DFT results

We ran r2SCAN+rVV10 on an isolated Pb adatom on F-passivated Si(111) with one F per top-layer Si atom (remark: an idealized termination) and found that its distance to the nearest F atom (at the easiest hop's saddle) is 2.50 Å, its height above the clean surface's outermost atom (at the easiest hop's saddle) is 1.00 Å and its magnitude of its Hirshfeld spin moment (at the easiest hop's saddle) is 0.00 μB.